First-principles data

Formula	Symmetry	Method	Remark	Heat of formation [eV atom⁻¹]
Cu3InTiSe4	P-43m, no. 215	MACE-MPA-0 (machine-learned potential)	-	-0.41
Ir4Ru5	I4/mmm, no. 139	DFT-HSE06	doubtful: it includes the strain energy of another functional's geometry	0.00
Zr4NbZn3	P4/mmm, no. 123	SOGGA	doubtful: it includes the strain energy of another functional's geometry	-0.20
TiNi3Zn2	P4/mmm, no. 123	WC	doubtful: it includes the strain energy of another functional's geometry	-0.33
Ti2TaFe	P4/mmm	r²SCAN+rVV10	-	-0.07
AuAsS	Pca2_1, no. 29	r²SCAN+D3(BJ)	-	-0.14
ScHf2NiCu2Al3	Amm2, no. 38	SOGGA	doubtful: it includes the strain energy of another functional's geometry	-0.50
Nb3B2	P4/mbm	DFT-r2SCAN	-	-0.72
Ca2SF2	P-3m1, no. 164	DFT-PBEsol	-	-3.23
Ti4CuSi4	C2/m, no. 12	DFT (LDA)	doubtful: it includes the strain energy of another functional's geometry	-0.75
NbPtGe	P-6m2, no. 187	DFT-HSE06	doubtful: it includes the strain energy of another functional's geometry	-0.60
MgMoF6	C2/m, no. 12	r²SCAN+D3(BJ)	-	-3.07
Ti3Te	Pm-3n, no. 223	optB88-vdW	-	-0.27
Hf2Se3	R-3, no. 148	PET-MAD-S 1.6 (machine-learned potential)	-	-1.45
WMoO6	Pm, no. 6	DFT-PBEsol	doubtful: it includes the strain energy of another functional's geometry	-2.03
YAgSe2	P-3m1, no. 164	r²SCAN+D3(BJ)-ATM	-	-1.43